Computed values

OsAgS3 (R3c), +2% biaxial strain in the (0001) plane, other dimensions held by SevenNet-l3i5 (machine-learned potential) (remark: doubtful: it relaxed to a cell whose proportions differ from the given one's by over 8%) => mean in-plane stress, positive in tension 0.574 GPa
AlCuRuNb (Pmmm, No. 47), +1.6% (001) biaxial strain by DFT-PBEsol (remark: doubtful) => mean in-plane stress, positive in tension 6.355 GPa
monoclinic HfO2 (P21/c), -1.2% biaxial strain in the (001) plane by DFT-PBEsol => mean in-plane stress, positive in tension -5.427 GPa
disilicon dinitride oxide (Cmc2<sub>1</sub>, No. 36), +3% (001) biaxial strain by DFT-PBEsol => mean in-plane stress, positive in tension 10.66 GPa